According to r2SCAN, Pd4Ag (Immm) has a d$_{NN}$(Pd–Pd) of 2.75 Å and a d$_{NN}$(Ag–Ag) of 2.79 Å.
According to r2SCAN, ThGa (Pnma) has a d$_{NN}$(Ga–Ga) of 2.63 Å and a Th–Ga nearest-neighbor distance of 3.13 Å.
According to r2SCAN, Cu2AsSeS2 (Cmc21) has a Cu–S nearest-neighbor distance of 2.26 Å, an As–S nearest-neighbor distance of 2.31 Å and an As–Se nearest-neighbor distance of 2.38 Å.
At the r2SCAN level, Mg$_{14}$NbZn (P$\bar{6}$m2) shows a d$_{NN}$(Mg–Mg) of 3.02 Å, a Mg–Zn nearest-neighbor distance of 3.04 Å and a Mg–Nb nearest-neighbor distance of 3.05 Å.